According to r2SCAN+rVV10, Co2Ni2CuRu2 (space group Pm) has a total magnetic moment per atom of 0.95 μB per atom. According to PBEsol, K4Mg4As2BiSb (space group I4mm) has a volume of 29.2 Å³/atom.